Calculated properties

hydroxylated m-ZrO2(-111) surface (4.5 bridging OH/nm²), reaction [C4H12NSi]* + Ru(EtCp)2 → EtCp* + [C4H12NSi]Ru(EtCp)* (Ru(EtCp)2 = bis(ethylcyclopentadienyl)ruthenium) at a full inhibitor layer of bis(dimethylamino)dimethylsilane (bound by SiMe2(NMe2)2 + H* → SiC4H12N* + C2H7N; 2.3 per nm²), 1.33 nm² cell, gas at 10 Pa by transition-state theory on optB88-vdW//r2SCAN+rVV10 (remark: not checked against measurements; from a constrained structure, not a true saddle; the reference layer relaxed to a lower form; with estimated vibrations) -> Arrhenius activation energy of the reaction from the adsorbed state (250 °C) 5.64 eV, log10 of the rate constant of the reaction from the adsorbed state in s⁻¹ (250 °C) -41.8, log10 of the reaction probability per collision (250 °C) -53.6
indium zinc oxide (amorphous, 1 In per 1 Zn), H on metal at interstitial H (charge -1) by r2SCAN meta-GGA (remark: such values missed their lab check, which had only other elements; a learned potential made the glass; some sites may ionize in a larger cell; some sites include a lasting rearrangement of the glass; most sites probably have a lower form) -> size of the quadrupole coupling C_Q of ²H (mean over 16 sites) 0.057 MHz, size of the quadrupole coupling C_Q of ²H (lowest of 16 sites) 0.030 MHz, size of the quadrupole coupling C_Q of ²H (highest of 16 sites) 0.094 MHz, scatter (1σ) of the size of the quadrupole coupling C_Q of ²H (over 16 sites) 0.017 MHz, size of the quadrupole coupling C_Q of ²H (mean over the 3 sites where it's bonded to 2 In) 0.049 MHz, size of the quadrupole coupling C_Q of ²H (mean over the 6 sites where it's bonded to 1 In and 1 Zn) 0.070 MHz
aluminum nitride (AlN), missing N atom paired with a missing Al atom (v_N–v_Al), charge +1, spin 1/2, about C1 symmetry, nucleus: Al with 4 N at 1.86 to 1.89 Å, 1.86 Å from the atom with the most spin by PBEsol on HSE06 geometries (remark: the isotropic part lacks core polarization) -> isotropic ²⁷Al hyperfine coupling a -21.5 MHz, axial ²⁷Al hyperfine coupling b (A∥ = a + 2b) 1.16 MHz
silicon (Si), substitutional Sb paired with substitutional Au (Sb_Si–Au_Si), net spin 2 μB at charge 0 and 1 μB at charge -1 by DD-r2SCAN (remark: the spin is unsure; such values missed their lab check) -> relaxation energy (charge 0, from the geometry of charge -1) 0.16 eV, Huang Rhys factor (charge 0, from the geometry of charge -1) 11, effective phonon energy (charge 0, along the 0/-1 configuration coordinate) 14 meV, relaxation energy (charge -1, from the geometry of charge 0) 0.15 eV, Huang Rhys factor (charge -1, from the geometry of charge 0) 11, effective phonon energy (charge -1, along the 0/-1 configuration coordinate) 13 meV
EtCpH adsorbed on Ni/Si-terminated NiSi(010) (axes b < a < c), EtCpH: 1-ethylcyclopentadiene by rev-vdW-DF2 (remark: this method missed its lab check on binding energies) -> harmonic free energy of adsorption at 10 Pa (200 °C) -0.93 eV, harmonic free energy of adsorption at 10 Pa (300 °C) -0.63 eV, harmonic free energy of adsorption at 10 Pa (400 °C) -0.32 eV
4H-SiC(0001), with one OH on each top Si atom, C atom (bonded to 3 H and Al; one of 2 alike) of intact adsorbed AlMe2Cl, coverage 1.02 per nm² by r2SCAN ΔSCF on r2SCAN+rVV10 geometries (remark: not checked against measurements; an idealized termination) -> core-level C 1s binding-energy shift (relative to C bonded to 3 H and Al in gaseous AlMe2Cl) -2.34 eV, initial-state part of the C 1s shift (relative to C bonded to 3 H and Al in gaseous AlMe2Cl) -1.25 eV, final-state (screening) part of the C 1s shift (relative to C bonded to 3 H and Al in gaseous AlMe2Cl) -1.09 eV
interstitial H in amorphous In-Ga-Zn-O with an In:Ga:Zn atomic ratio of 10:1:1, charge -1, as a hydroxyl whose O is bonded to In at 2.11 Å, In at 2.14 Å, with the next O 1.96 Å from H by r2SCAN meta-GGA (remark: a learned potential made the glass; this method's wavenumbers just missed their lab check) -> harmonic O-H stretch wavenumber 3389 cm-1, O-H bond length 0.983 Å, Bader charge of H 0.61 e
rutile TiO2 with 2 Y for Ti and 1 O vacancy in 8 formula units, lowest arrangement found, (110) film clamped to the lattice of RuO2, space group Cm, the ideal rutile cell's axes a ≤ b by DFT (PBEsol) (remark: not checked against measurements; the rutile cell is partly reconstructed; for one orientation of the dopants; the cell is polar, so this may be a frozen ferroelectric's response; undoped rutile TiO2 comes out much too soft; includes local shifts around the defects) -> ionic polarization from formal charges 2.1 μC/cm²
metathesis reaction SiHCl3 + Al(C2H5)3 → SiCl3CH2CH3 + AlH(C2H5)2 in the gas phase by transition-state theory with Eckart tunneling on PW6B95-D3(BJ)//ωB97X-D3(BJ) (remark: not checked against measurements) -> log10 of the rate constant in cm³ molecule⁻¹ s⁻¹ (100 °C, high-pressure limit) -25.1, log10 of the rate constant in cm³ molecule⁻¹ s⁻¹ (200 °C, high-pressure limit) -23.2, log10 of the rate constant in cm³ molecule⁻¹ s⁻¹ (300 °C, high-pressure limit) -21.9, log10 of the rate constant in cm³ molecule⁻¹ s⁻¹ (400 °C, high-pressure limit) -21.0
dissociative ionization of gaseous TiOCl into TiO + Cl⁺ + 2 e⁻ by electron impact by B2GP-PLYP-D3(BJ)//ωB97X-D3(BJ) (remark: not checked against measurements) -> thermochemical threshold energy at 0 K 17.46 eV
methylated amorphous SiO2 (a model of SiOCH), with 2.8 Si-CH3 and 1.4 OH per nm², reaction C-H* + RuO4 → C-(RuO4·H)* at a full inhibitor layer of 1,3-dimethylimidazol-2-ylidene (bound by IMe + H* → C5H9N2*; 0.7 per nm²), 1.45 nm² cell, gas at 10 Pa by transition-state theory on optB88-vdW//r2SCAN+rVV10 (remark: not checked against measurements; an unconfirmed saddle; one patch of a glass that a learned potential made; the slab may have a lower form; with estimated vibrations) -> log10 of the rate constant of the reaction from the adsorbed state in s⁻¹ (250 °C) 1.0
bare copper(111), reaction Ru(EtCp)2 → C14H17Ru* + H* (by C-H scission; Ru(EtCp)2 = bis(ethylcyclopentadienyl)ruthenium) at a full inhibitor layer of butylphosphonic acid (bound by BuPO3H2 → PC4H10O3* + ½ H2; 5.4 per nm²), less one molecule per cell,, 1.48 nm² cell by r2SCAN+rVV10 (remark: not checked against measurements; the inhibitors move aside, over an unknown barrier; the reference layer relaxed to a lower form) -> reaction energy (from the separated reactants to the adsorbed products) 1.75 eV